bare W(100), one impact of a neutral 8 eV He atom, incident along the normal, on a line that passes 0.70 Å from W at the top and 1.57 Å from W 1.5 Å below the top, slab at 0 K, depths below the host's highest atom, negative above it by r²SCAN molecular dynamics (remark: one trajectory, not a mean) -> instantaneous projectile kinetic energy (t = 0.7 fs) 7.97 eV, instantaneous projectile kinetic energy (t = 4 fs) 7.91 eV, instantaneous projectile kinetic energy (t = 7.3 fs) 7.74 eV, instantaneous projectile kinetic energy (t = 10.7 fs) 6.70 eV, instantaneous projectile kinetic energy (t = 13.8 fs) 2.02 eV, instantaneous projectile kinetic energy (t = 15.9 fs) 3.90 eV
bare silicon (100) with p(2×2) dimer buckling, one impact of a neutral 5 eV H atom, projectile launched perpendicular to the surface, aimed to miss top-layer silicon by 1.79 Å and silicon 1.4 Å deep by 0.84 Å, 0 K substrate, depths taken from the highest host atom, negative above it by r²SCAN molecular dynamics (remark: the total energy wasn't well conserved; one trajectory, not a mean) -> instantaneous projectile kinetic energy (t = 104.1 fs) 2.39 eV
bare Pt(111), one impact of a neutral 14.3 eV Xe atom, incident at 45° from the normal, on a line that passes 1.61 Å from Pt at the top and 0.84 Å from Pt at the top, slab at 0 K, depths below the host's highest atom, negative above it by r²SCAN molecular dynamics (remark: one trajectory, not a mean) -> instantaneous projectile kinetic energy (t = 77.3 fs) 9.81 eV, instantaneous projectile kinetic energy (t = 91.3 fs) 9.20 eV, instantaneous projectile kinetic energy (t = 144.9 fs) 9.33 eV, instantaneous projectile kinetic energy (t = 196.9 fs) 9.73 eV, instantaneous projectile kinetic energy (t = 231.3 fs) 9.70 eV, instantaneous projectile kinetic energy (t = 283 fs) 9.63 eV
graphite (0001) substrate, one impact of a neutral 5 eV Ar atom, incidence angle 45° from the surface normal, impact parameters 1.90 and 1.47 Å to two top-layer C atoms, slab at 0 K, at peak force on the projectile by r²SCAN molecular dynamics (remark: the total energy wasn't well conserved; one trajectory, not a mean) -> E_kin,proj 2.73 eV